{"formula": "Ca₈Co", "sg": "Fm3̄m", "xc": "PET-OMat-S (machine-learned potential)", "lowest optical phonon frequency at Γ (imaginary shown as negative) [cm^-1]": 62.24}
{"formula": "ScVCu₄Ga₂", "sg": "P4/mmm", "xc": "MACE-MPA-0 (machine-learned potential)", "remark": "not the ground state", "lowest optical phonon frequency at Γ (imaginary shown as negative) [cm^-1]": 41.63}
{"formula": "Ti₂Co₃Al", "sg": "P4/mmm", "xc": "DFT (PBEsol)", "lowest optical phonon frequency at Γ (imaginary shown as negative) [cm^-1]": 132.5}
{"formula": "K₂I₃BrF₂", "sg": "I4mm", "xc": "PET-MAD-S 1.6 (machine-learned potential)", "lowest optical phonon frequency at Γ (imaginary shown as negative) [cm^-1]": 41.41}